Calculated properties

compound & symmetry & method & result \\
\hline
CoAu$_3$In$_2$ & Cm, no. 8 & PBEsol+DMFT & largest lasting moment of a d shell in the paramagnet 0.830 μB; largest instantaneous moment of a d shell 1.565 μB; mass enhancement of the quasiparticles 1.914 \\
Co$_2$B & I4/mcm, no. 140 & PBEsol+DMFT & largest lasting moment of a d shell in the paramagnet 0.421 μB; largest instantaneous moment of a d shell 1.482 μB; mass enhancement of the quasiparticles 1.728 \\
La$_2$MnAlO$_6$ & R-3, no. 148 & PBEsol+DMFT & largest lasting moment of a d shell in the paramagnet 3.847 μB; largest instantaneous moment of a d shell 3.926 μB \\
KMnF$_2$Cl$_2$ & P4/mmm, no. 123 & PBEsol+DMFT & largest lasting moment of a d shell in the paramagnet 4.069 μB; largest instantaneous moment of a d shell 4.149 μB \\
Nb6ZnBi2 & P-62m & PBEsol+DMFT & largest lasting moment of a d shell in the paramagnet 0.108 μB; largest instantaneous moment of a d shell 1.772 μB; mass enhancement of the quasiparticles 1.125 \\
L12 VCo$_3$ & - & PBEsol+DMFT & largest lasting moment of a d shell in the paramagnet 0.215 μB; largest instantaneous moment of a d shell 1.843 μB; mass enhancement of the quasiparticles 1.489 \\
orthorhombic CrB & - & PBEsol+DMFT & largest lasting moment of a d shell in the paramagnet 0.203 μB; largest instantaneous moment of a d shell 1.870 μB; mass enhancement of the quasiparticles 1.252 \\
Cr$_2$B$_3$ & Cmcm, no. 63 & PBEsol+DMFT & largest lasting moment of a d shell in the paramagnet 0.358 μB; largest instantaneous moment of a d shell 1.921 μB; mass enhancement of the quasiparticles 1.313 \\